{"compound": "TiO2(112) (I41/amd) on La2Sn2O7(100) (Fd-3m)", "method": "r²SCAN+rVV10", "work of separation [J m⁻²]": 1.46, "shortest film–substrate distance [Å]": 1.87, "interface dipole potential [eV]": 1.16}
{"compound": "Fe2B(001) (I4/mcm) on VRh3(100) (Pm-3m)", "method": "r²SCAN+rVV10", "work of separation [J m⁻²]": 5.83, "shortest film–substrate distance [Å]": 2.27, "contact potential [eV]": 0.56}
{"compound": "TiAl3(001) (I4/mmm) on Ac(100) (Fm-3m)", "method": "r²SCAN+rVV10", "work of separation [J m⁻²]": 2.17, "shortest film–substrate distance [Å]": 3.29, "contact potential [eV]": 1.72}
{"compound": "Ru(0001)–ZrO2(−111) (baddeleyite type) interface", "method": "r²SCAN+rVV10", "remark": "this method failed a lab check: a work of adhesion's change between two substrates", "work of separation [J m⁻²]": 1.57, "metal–substrate work of adhesion Wa (not exceeding 2σ_metal) [J m⁻²]": 1.57, "wetting angle [°]": 121}
{"compound": "Pm-3m ScAl3(110) on F-43m BN(110)", "method": "r²SCAN+rVV10", "remark": "this method failed a lab check: work of separation", "work of separation [J m⁻²]": 1.34}
{"compound": "CaZrO3(001) (Pnma) on CuInSe2(110) (I-42d)", "method": "r²SCAN+rVV10", "work of separation [J m⁻²]": 1.06, "shortest film–substrate distance [Å]": 1.95, "interface dipole potential [eV]": -1.10}
{"compound": "Os(0001) on B-ended ZrB2(0001) (aluminium diboride structure)", "method": "r²SCAN+rVV10", "work of separation [J m⁻²]": 5.49, "metal–substrate work of adhesion Wa (not exceeding 2σ_metal) [J m⁻²]": 5.49, "wetting angle [°]": 59, "interface distance d_int [Å]": 1.87}
{"compound": "I-42d AgInTe2(110) on I-42d CuInTe2(110)", "method": "r²SCAN+rVV10", "work of separation [J m⁻²]": 0.84, "shortest film–substrate distance [Å]": 2.57, "interface dipole potential [eV]": 0.06}
{"compound": "ZrS(001) (P4/nmm) on Li2ZrF6(20-21) (P-31m)", "method": "r²SCAN+rVV10", "remark": "this method failed a lab check: work of separation", "work of separation [J m⁻²]": 0.32}
{"compound": "TaN(10-10) (P-6m2) on CrSBr(001) (Pmmn)", "method": "r²SCAN+rVV10", "remark": "this method failed a lab check: work of separation", "work of separation [J m⁻²]": 0.30}
{"compound": "BaSiF6(11-20) (R-3m) on Y2GeO5(10-1) (C2/c)", "method": "r²SCAN+rVV10", "work of separation [J m⁻²]": 0.71, "shortest film–substrate distance [Å]": 2.35, "interface dipole potential [eV]": -0.41}
{"compound": "ErAuSn(100) (F-43m) on RbBr(100) (Fm-3m)", "method": "r²SCAN+rVV10", "work of separation [J m⁻²]": 0.62, "shortest film–substrate distance [Å]": 3.13, "interface dipole potential [eV]": 2.44}
{"compound": "Pm-3m Ca3SnO(110) on Cmc21 Si2N2O(110)", "method": "r²SCAN+rVV10", "work of separation [J m⁻²]": 1.89, "shortest film–substrate distance [Å]": 2.35, "interface dipole potential [eV]": -2.45}
{"compound": "AlB2(0001) (P6/mmm) on MgPdF6(01-12) (R-3)", "method": "r²SCAN+rVV10", "remark": "this method failed a lab check: work of separation", "work of separation [J m⁻²]": 7.74}
{"compound": "Bi(0001)–ZrO2-terminated cubic perovskite-structured BaZrO3(001) interface", "method": "r²SCAN+rVV10", "remark": "this method failed a lab check: a work of adhesion's change between two substrates", "work of separation [J m⁻²]": 0.40, "metal–substrate work of adhesion Wa (not exceeding 2σ_metal) [J m⁻²]": 0.40, "wetting angle [°]": 73}
{"compound": "La4Ti3O12(10-14) (R-3) on BaTiO3(100) (Amm2)", "method": "r²SCAN+rVV10", "work of separation [J m⁻²]": 1.67, "shortest film–substrate distance [Å]": 1.84, "interface dipole potential [eV]": -0.78}
{"compound": "Si3N4(10-10) (P31c) on AgBr(110) (Fm-3m)", "method": "r²SCAN+rVV10", "work of separation [J m⁻²]": 1.36, "shortest film–substrate distance [Å]": 2.17, "interface dipole potential [eV]": -0.68}
{"compound": "R32 Ni3Se2(01-12) on R-3m B(11-20)", "method": "r²SCAN+rVV10", "remark": "this method failed a lab check: work of separation", "work of separation [J m⁻²]": 2.41}
{"compound": "PbS(111) (Fm-3m) on Cu2MgSiS4(010) (Pmn21)", "method": "r²SCAN+rVV10", "work of separation [J m⁻²]": 0.23, "shortest film–substrate distance [Å]": 3.24, "interface dipole potential [eV]": -0.19}
{"compound": "BL InSe", "method": "r²SCAN+rVV10", "remark": "this method failed a lab check: work of separation", "work of separation [J m⁻²]": 0.241}
{"compound": "MgBr2(0001) (P-3m1) on Bi2Se3O10(110) (C2/c)", "method": "r²SCAN+rVV10", "work of separation [J m⁻²]": 0.14, "shortest film–substrate distance [Å]": 3.14, "interface dipole potential [eV]": -0.03}
{"compound": "As2Te3(001) (C2/m) on La2GeI2(0001) (R-3m)", "method": "r²SCAN+rVV10", "work of separation [J m⁻²]": 0.22, "shortest film–substrate distance [Å]": 3.64, "interface dipole potential [eV]": -0.01}
{"compound": "Pm-3m LuPd(100) on P42/mnm GeO2(100)", "method": "r²SCAN+rVV10", "remark": "this method failed a lab check: work of separation", "work of separation [J m⁻²]": 4.22}
{"compound": "Sn(100)–Ti-terminated aluminium diboride-structured TiB2(0001) interface", "method": "r²SCAN+rVV10", "work of separation [J m⁻²]": 3.54, "metal–substrate work of adhesion Wa (not exceeding 2σ_metal) [J m⁻²]": 1.19, "wetting angle [°]": 0, "interface distance d_int [Å]": 2.31}